formula, space group, theory, result
Pb5Ba3, No. 63, r²SCAN, average net Bader charge per Ba atom 1.19 e; average net Bader charge per Pb atom -0.71 e
NbMnCa2O6, No. 11, r2SCAN+U, average net Bader charge per Ca atom 1.60 e; average net Bader charge per Mn atom 1.84 e; average net Bader charge per Nb atom 2.84 e; average net Bader charge per O atom -1.31 e
NaBrF6, R-3, r²SCAN, average net Bader charge per Na atom 0.92 e; average net Bader charge per Br atom 2.45 e; average net Bader charge per F atom -0.56 e
Ir2Te3, Pbcn, r²SCAN, average net Bader charge per Ir atom -0.35 e; average net Bader charge per Te atom 0.24 e
Co2Ti2Sc, No. 139, r²SCAN, average net Bader charge per Sc atom 1.55 e; average net Bader charge per Ti atom 1.07 e; average net Bader charge per Co atom -1.84 e
Au10Ag2Ca, No. 69, r²SCAN, average net Bader charge per Ca atom 1.54 e; average net Bader charge per Ag atom 0.17 e; average net Bader charge per Au atom -0.19 e
Ni4Sc5Si6, No. 71, r²SCAN, average net Bader charge per Sc atom 1.54 e; average net Bader charge per Ni atom -0.70 e; average net Bader charge per Si atom -0.82 e
Cu18Ga, R-3, r²SCAN, average net Bader charge per Cu atom -0.01 e; average net Bader charge per Ga atom 0.27 e
silicon oxide phosphate (Si5O(PO4)6), No. 148, r²SCAN, average net Bader charge per Si atom 3.39 e; average net Bader charge per P atom 3.94 e; average net Bader charge per O atom -1.62 e
NbV2Sb, Ama2, r²SCAN, average net Bader charge per Nb atom 0.27 e; average net Bader charge per V atom 0.49 e; average net Bader charge per Sb atom -1.25 e
Al4Ga2Ba3, No. 187, r²SCAN, average net Bader charge per Ba atom 1.22 e; average net Bader charge per Ga atom -1.14 e; average net Bader charge per Al atom -0.35 e
HfScCa2Sb4, No. 10, r2SCAN+rVV10, average net Bader charge per Ca atom 1.40 e; average net Bader charge per Sc atom 1.58 e; average net Bader charge per Hf atom 1.64 e; average net Bader charge per Sb atom -1.50 e
SrIr2Zn5, Immm, r²SCAN, average net Bader charge per Sr atom 1.43 e; average net Bader charge per Ir atom -1.35 e; average net Bader charge per Zn atom 0.25 e
Hf3CN2, Immm, r²SCAN, average net Bader charge per Hf atom 2.07 e; average net Bader charge per C atom -2.26 e; average net Bader charge per N atom -1.97 e
Ba5B4TeO14, No. 128, r²SCAN, average net Bader charge per Ba atom 1.64 e; average net Bader charge per B atom 2.40 e; average net Bader charge per Te atom 3.40 e; average net Bader charge per O atom -1.51 e
ScMoAl, Imma, r²SCAN, average net Bader charge per Sc atom 1.49 e; average net Bader charge per Mo atom -1.54 e; average net Bader charge per Al atom 0.06 e
MgTa2Pd9, I4/mmm, r²SCAN, average net Bader charge per Mg atom 1.61 e; average net Bader charge per Ta atom 1.62 e; average net Bader charge per Pd atom -0.54 e
Cu4La3Ge4, No. 71, r²SCAN, average net Bader charge per La atom 1.48 e; average net Bader charge per Cu atom -0.20 e; average net Bader charge per Ge atom -0.91 e
CuRhCaSi2, No. 119, r²SCAN, average net Bader charge per Ca atom 1.40 e; average net Bader charge per Rh atom -1.13 e; average net Bader charge per Cu atom -0.21 e; average net Bader charge per Si atom -0.03 e
NiMgKAtO6, No. 149, r2SCAN+U, average net Bader charge per K atom 0.90 e; average net Bader charge per Mg atom 1.75 e; average net Bader charge per Ni atom 1.34 e; average net Bader charge per At atom 3.24 e; average net Bader charge per O atom -1.20 e
Al2AgPr, No. 166, r²SCAN, average net Bader charge per Pr atom 1.27 e; average net Bader charge per Ag atom -1.33 e; average net Bader charge per Al atom 0.03 e
Pd8Se, I4/mmm, r²SCAN, average net Bader charge per Pd atom 0.01 e; average net Bader charge per Se atom -0.05 e
Ag3Y3La2, No. 71, r²SCAN, average net Bader charge per La atom 0.20 e; average net Bader charge per Y atom 1.47 e; average net Bader charge per Ag atom -1.61 e
NiMgO2, No. 141, r2SCAN+U, average net Bader charge per Mg atom 1.75 e; average net Bader charge per Ni atom 1.26 e; average net Bader charge per O atom -1.51 e
Ga2NiSr2, No. 12, r²SCAN, average net Bader charge per Sr atom 1.28 e; average net Bader charge per Ni atom -0.87 e; average net Bader charge per Ga atom -0.85 e
Zn2Pt5Ti, No. 139, r²SCAN, average net Bader charge per Ti atom 1.70 e; average net Bader charge per Pt atom -0.59 e; average net Bader charge per Zn atom 0.63 e
TlHg, No. 221, r²SCAN, average net Bader charge per Hg atom -0.24 e; average net Bader charge per Tl atom 0.24 e
GaAgLa2, No. 225, r²SCAN, average net Bader charge per La atom 1.29 e; average net Bader charge per Ag atom -1.10 e; average net Bader charge per Ga atom -1.47 e
Ir5CrMo2, No. 38, r²SCAN, average net Bader charge per Mo atom 0.95 e; average net Bader charge per Cr atom 1.02 e; average net Bader charge per Ir atom -0.58 e
Cs4RbK3Br8, R-3m, r2SCAN+rVV10, average net Bader charge per Cs atom 0.83 e; average net Bader charge per Rb atom 0.83 e; average net Bader charge per K atom 0.85 e; average net Bader charge per Br atom -0.84 e
Zr3CoNiPdAl3, P-6, r²SCAN, average net Bader charge per Zr atom 1.50 e; average net Bader charge per Co atom -1.99 e; average net Bader charge per Ni atom -2.98 e; average net Bader charge per Pd atom -2.27 e; average net Bader charge per Al atom 0.92 e
Ta3NbMo8, Immm, r²SCAN, average net Bader charge per Ta atom 0.56 e; average net Bader charge per Nb atom 0.67 e; average net Bader charge per Mo atom -0.29 e